DFT results

InGaZnO4 quenched into the amorphous state at 3 K ps⁻¹, Ga atom (bonded to 4 O; 3.28 Å from the defect) at interstitial H (charge +1; as a hydroxyl; nearest metals Zn at 2.3 Å, Ga at 2.4 Å, In at 2.5 Å, In at 2.8 Å and Zn at 3.0 Å) by r2SCAN meta-GGA (remark: such values missed their lab check; a learned potential made the glass; includes a lasting rearrangement of the glass) => quadrupole coupling C_Q of ⁷¹Ga -14.0 MHz, field-gradient asymmetry η 0.86